NO on CO/Ir(111) at a precoverage of 7.8 CO/nm², surface cell area 1.03 nm² by rev-vdW-DF2 → smallest bond length between N of the adsorbate and Ir of the surface 2.07 Å, N–O bond distance in the adsorbate 1.22 Å